First-principles data

RPBE//rev-vdW-DF2 predicts that cyclo[C(CH₂CH₃)(SiH)CHCHCHCH] on Ni-terminated δ-Ni₂Si(100) (axes b < a < c) (remark: the same calculation in rev-vdW-DF2 missed its lab check) has a ΔEf (vs. CH₄(g), SiH₄(g), H₂(g)) of 7.13 eV.
PBEsol ΔSCF on HSE06 geometries predicts that a Si atom (bonded to 2 O at 1.61 to 1.63 Å and 2 Si at 2.32 to 2.35 Å; 2.3 Å from the defect's centre; 1.3 Å into the Si from the interface) at a regular Si-Si bond with added H (charge 0; spin moment 1 μB; 1.8 Å into the Si from the interface) in a stack of SiO2 on Si(001) (model 2) (remark: atoms' shifts narrowly missed their lab check; one small model of the interface; atoms move off their sites; the passivant doesn't stay bonded at the defect; the named bond stays whole, and another breaks; the frozen core made Si's shifts 12% too large in test molecules) has an initial-state Si 2p CLS vs. the mean line of the defect-free Si interior of 0.73 eV and a contribution of final-state effects to ΔEB(Si 2p), measured from the mean EB inside the Si without the defect of 0.64 eV.
r2SCAN meta-GGA gives H on O's site in wurtzite ZnO (P63mc) (charge +1) a H off-centering distance d_off of 0.17 angstrom.
r2SCAN+rVV10 gives Pca2₁ HfO₂ with In on 12.5% and Nb on 12.5% of the cation sites (stress-free, one quasi-random Hf24In4Nb4O64 cell, uniform polarization reversal with the polar and spacer layers swapping roles) a saddle-point volume per cation site of 34.94 Å3 and a calculated Eg (at the transition state) of 3.85 eV.
CCSD(T)//ωB97X-D3(BJ) predicts that gaseous tBuI (name: tert-butyl iodide) has a vertical IP of 9.02 eV and an adiabatic ionization potential of 8.87 eV.
PBE0-D3(BJ) on r2SCAN+rVV10 geometries gives the reaction Si-O + NH3 → Si-NH2 + H-O of one molecule with one Si-O bond in amorphous SiOC (9 at.% C, no H, modeled as Si₄₂C₁₀O₆₄) (at one 1.68 Å bond picked for a low transition state and for a low product, with the attacked Si bonded to 3 O and 1 C, and the leaving O to 2 Si at an angle of 125° to the bond) (remark: the same calculation in r2SCAN+rVV10 missed its lab check on reaction energies; the glass is a bond-switching model) a reaction energy ΔE referenced to the isolated molecule and the bare glass, negative if favorable of -1.26 eV.
r2SCAN+rVV10//rev-vdW-DF2 predicts that SiCl₂F₂_ad → SiCl₂F_ad + F_ad on RhSi(011) (MnP-type, Si-terminated, axes b < a < c) (remark: the same calculation in rev-vdW-DF2 missed its lab check; further bonds break past the saddle) has an Ea from the adsorbed reactant of 0.85 eV and a transition-state energy relative to the gas-phase reactant of 0.40 eV.
r2SCAN+SOC gives CaPdIn (Pnma) (r2SCAN structure, axes b < a < c) a Sharvin conductance per unit area through the (001) plane of 0.334 ×10¹⁵ S/m², a Sharvin conductance per unit area through the (100) plane of 0.379 ×10¹⁵ S/m², a Sharvin conductance per unit area through the (010) plane of 0.540 ×10¹⁵ S/m², a Sharvin conductance per unit area through the (110) plane of 0.531 ×10¹⁵ S/m², a Sharvin conductance per unit area through the (101) plane of 0.373 ×10¹⁵ S/m² and a Sharvin conductance per unit area through the (011) plane of 0.513 ×10¹⁵ S/m².
HSE06-D3(BJ)//r2SCAN+rVV10 gives the reaction N-H* + Hf(MeCp)2Me(OMe) → N-Hf(MeCp)2(OMe)* + CH4 (Hf(MeCp)2Me(OMe) = methoxo(methyl)bis(methylcyclopentadienyl)hafnium) at a full inhibitor layer of acetylacetone (enol) (bound by Hacac + NH2* → C5H7O2* + NH3; 3.4 per nm²), less one molecule per cell, on amorphous Si₃N₄, surface groups: 4.3 NH₂/nm² + 4.3 NH/nm² (1.16 nm² cell) (remark: not checked against measurements; its edge-sharing tetrahedra may be unusually reactive; one patch of a glass that a learned potential made; the slab has a lower form) a ΔE, separated reactants → adsorbed products of 0.40 eV.
PBEsol on rescaled r2SCAN geometries (VASP) predicts that In substituting for B at the (111) coherent twin boundary in BAs (boron monoarsenide) (F-43m, No. 216) (a rotation twin, charge 0, relative to its site in the bulk) (remark: not checked against measurements) has a relative energy of the site in a hexagonally stacked layer 1.1 Å from the fault centre towards the anion-terminated face of -0.145 eV and an E_site at d = 1.7 Å from the fault center (cation-face side, cubic layer) of -0.110 eV.
RPBE//rev-vdW-DF2 gives the reaction NH* + O* → OH* + N* on Ir(111) (remark: not checked against measurements) a reaction energy relative to isolated adsorbed species, without coadsorbate interactions of 0.43 eV.
DD-r2SCAN predicts that As_In in InP (indium monophosphide) (in its lowest form at each charge) has an isotropic elastic dipole in charge state +2 with the Fermi level at the VBM (positive for lattice expansion) of -2.2 eV.